We ran r²SCAN+rVV10 on rhombohedral Ba₃Mo₂O₉ (space group R3̄c, rhombohedral) and found that its shear elastic modulus is 34 GPa and its Young's modulus of elasticity is 90 GPa.